Computed values

1. Ca3Ga3PdSn2 (P-62m): DFT (r2SCAN) interband ε2 (3 eV) 12, interband ε2 (5 eV) 5.5
2. GaZr (Cmcm): DFT (r2SCAN) resistivity times mean free path along worst axis 32.0 ×10⁻¹⁶ Ω m²
3. LiO6SbTl2 (R3): DFT (r2SCAN) electron density of states mass 0.26 m_e, effective density of conduction states at 300 K 3.4e+18 per cm³, distance to the next conduction band 2.55 eV, hole mass 3.4 m_e, hole density of states mass 7.9 m_e, effective density of valence states at 300 K 5.6e+20 per cm³
4. ordered Ba0.5Sr0.5Ga (P4/mmm): DFT (r2SCAN) volume 31.6 Å³ per atom
5. Al2BaSn2 (Pnma): DFT (r2SCAN) electrons per atom (filled shells, Ba 5p) 6.0, band centre from the Fermi level (filled shells, Ba 5p) -14.55 eV, electrons per atom (filled shells, Al 3p) 2.1, band centre from the Fermi level (filled shells, Al 3p) -3.70 eV, electrons per atom (filled shells, Sn 5s) 1.3, band centre from the Fermi level (filled shells, Sn 5s) -7.89 eV
6. As4Ba2Cd2U (C2/m): hybrid DFT (HSE06) calculated least direct gap 0.75 eV
7. SrNiZn2 (Cmcm): DFT (r2SCAN) elastic constant (C11) 102 GPa, elastic constant (C12) 29.6 GPa, elastic constant (C13) 43.2 GPa, elastic constant (C22) 76.1 GPa, elastic constant (C23) 30.1 GPa, elastic constant (C33) 92.0 GPa
8. CrPt6Ag (P4/mmm): DFT (r2SCAN) states at the Fermi level 0.97 per eV per atom